DFT results

| compound | symmetry | system | theory | remark | surface energy [J/m²] | observed |
|---|---|---|---|---|---|---|
| w-aluminum nitride(101̄0) surface | - | film 5.4 angstroms in thickness | PET-MAD-S 1.6 (machine-learned potential) | - | 2.21 | - |
| Al₅Mn₂(100) surface | P4/mbm | film 8.8 angstroms in thickness | DFT-PBE | - | 1.57 | - |
| O₆Sr₂TiZr(100) surface | I4/m | film 8.4 angstroms in thickness | rigid-ion Morse (force field) | - | 1.72 | - |
| CrNaSe₂(112̄0) surface | R3̄m | film 3.7 angstroms in thickness | MACE-MPA-0 (machine-learned potential) | - | 0.39 | - |
| LiI | Fm-3m | (110) surface, 6.3 Å film | DFT-PBEsol | - | 0.27 | - |
| B2 TiZn(110) surface | - | film 10.9 angstroms in thickness | PET-MAD-S 1.6 (machine-learned potential) | - | 2.02 | - |
| CuIn₄(110) surface | Ccce | film 10.9 angstroms in thickness | PET-MAD-S 1.6 (machine-learned potential) | - | 0.61 | - |
| rock-salt ScP | Fm-3m | (110) surface, 3.7 Å film | DFT-PBEsol | - | 1.47 | - |
| TiVC2 | R-3m | (10-10) surface, 4.3 Å film | MACE-MPA-0 (machine-learned potential) | - | 3.62 | - |
| LiTaO3 | Cmcm | (010) surface, 3.8 Å film | DFT-PBEsol | - | 3.21 | - |
| AlAs₃GaIn(101̄0) surface | P6₃mc | film 10.6 angstroms in thickness | DFT-PBEsol | - | 0.54 | - |
| HfTi2N3 | Immm | (010) surface, 6.5 Å film | PET-OMAD-S (machine-learned potential) | - | 1.39 | - |
| B2NP | R3m | (11-20) surface, 7.2 Å film | DFT (LDA) | doubtful: it includes the strain energy of another functional's geometry | 0.90 | - |
| ecandrewsite (zinc metatitanate) | - | (0001) slab, film 9.2 angstroms in thickness | rigid-ion Morse (force field) | - | 0.98 | - |
| MgS₂Se₂Zn₃(112̄0) surface | P3m1 | film 9.8 angstroms in thickness | MACE-MPA-0 (machine-learned potential) | - | 0.29 | - |
| ClTeY(112̄0) surface | P6₃mc | film 6.4 angstroms in thickness | DFT-r2SCAN | - | 0.55 | - |
| AlAsInSb(112̄0) surface | R3m | film 6.4 angstroms in thickness | DFT (LDA) | doubtful: it includes the strain energy of another functional's geometry | 0.60 | - |
| anatase TiO2 | I41/amd | (110) surface, 5.3 Å film | PET-MAD-S 1.6 (machine-learned potential) | - | 1.24 | TiO2 (anatase, I41/amd): mean surface energy = 0.74 J/m² (anhydrous surface) |
| WC-type molybdenum mononitride(112̄0) surface | P6̄m2 | film 10.0 angstroms in thickness | PET-OMAD-S (machine-learned potential) | - | 2.07 | - |
| CrB-type NbB | Cmcm | (001) surface, 4.7 Å film | MACE-MPA-0 (machine-learned potential) | - | 3.06 | - |
| indium(III) phosphide(101̄0) surface | P6₃/mmc | film 13.4 angstroms in thickness | DFT (LDA) | doubtful: it includes the strain energy of another functional's geometry | 0.81 | InP (F-43m): surface energy = 0.86 J/m² (single crystal, (110) face, indentation bend fracture) |
| hexagonal vanadium disilicide(0001) surface | - | film 10.6 angstroms in thickness | MACE-MPA-0 (machine-learned potential) | - | 1.94 | - |
| PtSTe(112̄0) surface | P3m1 | film 9.6 angstroms in thickness | DFT-r2SCAN | doubtful: it includes the strain energy of another functional's geometry | 0.89 | - |
| CdO₂Zn(112̄0) surface | R3m | film 3.4 angstroms in thickness | DFT-PBE | - | 0.51 | - |